1. Ba4Sr4Y4Al3SiO17N2F (Cm, no. 8), gap: HSE06, wavelength: 589, thickness: 500: r²SCAN with independent particles and HSE06's gap, where absorption reaches 1 per μm (remark: 0.74 eV above the gap) absorption onset (α = 1 μm⁻¹) 4.60 eV